Calculated properties

- bilayer with SrFI on top of gallium telluride: r2SCAN+rVV10 with HSE06 band edges (remark: this method failed a lab check: barrier for holes) valence-band edge of GaTe above that of SrFI 1.60 eV
- bilayer with boron nitride on top of hafnium trisulfide: r2SCAN+rVV10 with HSE06 band edges (remark: this method failed a lab check: barrier for holes) valence-band edge of HfS₃ above that of BN 0.123 eV
- WTeSe on HfSe2: r2SCAN+rVV10 with HSE06 band edges (remark: this method failed a lab check: barrier for holes) valence-band edge of HfSe₂ above that of WTeSe -0.453 eV
- bilayer with platinum diselenide on top of antimonene: r2SCAN+rVV10 with HSE06 band edges (remark: this method failed a lab check: barrier for holes) valence-band edge of antimonene above that of PtSe₂ 0.855 eV
- bilayer with aluminum oxychloride on top of platinum dioxide: r2SCAN+rVV10 with HSE06 band edges (remark: this method failed a lab check: barrier for holes) valence-band edge of PtO₂ above that of AlOCl 0.617 eV
- bilayer with In2Se3-tet on top of gallium selenide: r2SCAN+rVV10 with HSE06 band edges (remark: this method failed a lab check: barrier for holes) valence-band edge of GaSe above that of In₂Se₃-tet -0.857 eV
- BN on MgAl2S4: r2SCAN+rVV10 with HSE06 band edges (remark: this method failed a lab check: barrier for holes) valence-band edge of MgAl₂S₄ above that of BN 0.742 eV
- BiOBr on PtTeS: r2SCAN+rVV10 with HSE06 band edges (remark: this method failed a lab check: barrier for holes) valence-band edge of PtTeS above that of BiOBr 1.43 eV